Simulation summary

* Fe₂Si₃ (No. 164), neutral Si-on-Fe antisite, 30-atom simulation cell: HSE DOS within ~0.4 eV of E_F 0.284 states/eV per atom
* Pb7S5Se2 (C2/m): r²SCAN cell length a 7.387 angstrom, lattice parameter b 4.266 angstrom, unit-cell parameter c 24.50 angstrom
* (112̄0)-oriented BaTa₂O₆ surface (No. 162), 10.7 Å thick: MACE-MPA-0+D3(BJ) (machine-learned potential) specific surface energy 1.0 J/m²
* Ru2Pt3 (R-3m), (10-11) surface, 4.7 Å film: HSEsol work function φ 5.4 eV